otherwise adsorbate-free GaN(10-10) surface, reaction H* + H* → H2(g) (recombinative desorption) at two bonded surface atoms (Ga-H and N-H), 1.32 nm² surface cell; r²SCAN+rVV10; Bader partial charge of the reacting gallium atom at the transition state 1.64 e; Bader partial charge of the reacting nitrogen atom at the transition state -1.60 e